First-principles data

| Crystal | Symmetry | System | Theory | Remark | Density of states within about 0.4 eV of the Fermi level [states/eV per atom] |
|---|---|---|---|---|---|
| LaRh2CoGa4 | R-3m | V_{Rh}^{0} center, 32-site supercell | PBEsol | - | 0.508 |
| Ag3Ga2Al6 | R-3m | - | MS-PBEl | doubtful | 0.335 |
| Ta5NbCd4 | Cmmm | - | MS-PBEl | - | 0.533 |
| HfPdCuGa | F-43m | Zr substituting for Hf, 1 in 8 | HISS | - | 0.252 |
| VRh6Ga | P4/mmm | - | LDA | - | 0.927 |
| SrInBi2 | P4/mmm | Sr_{In}^{0} center, 32-site supercell | MS-PBEl | - | 0.457 |
| HfZrCN | I-4m2 | V_{Hf}^{0} center (next to 4 C and 2 N), 32-site supercell | HSEsol | - | 0.181 |
| Sc3PTe | P2_1/m | Br_{Te} center, 1/6 substitution | rev-vdW-DF2 | - | 0.849 |